Computed values

## Al2ZnSi (311) surface (P4/mmm, no. 123)
r2SCAN+rVV10 results
surface energy γ: 0.9 J/m^2

## Er3Au3Sb4 (I-43d), (321) surface
r2SCAN+rVV10 results
remark: may be polar
surface energy γ: 1.2 J/m^2

## Co5Fe4 (310) surface (I4/mmm, no. 139)
r²SCAN results
surface energy γ: 2.9 J/m^2

## calcium ferrite (131) surface (Cmcm, no. 63)
r²SCAN results
surface energy γ: 1.0 J/m^2